Simulation summary

slab model of the orthorhombic Pca21 HfO2 (011) surface (free-standing, 8 cation layers), P_s ∥ c, surface O²⁻ count +1 on the positive face and −1 on the negative face per 37 Å² cell / HSE06 on r2SCAN+rVV10 geometries (remark: not checked against measurements; the bare film is only metastable; it may have no barrier to the lower form; only metastable) / ΔIP vs. bare film (bulk VBM reference, mean of both surfaces): 0.14 eV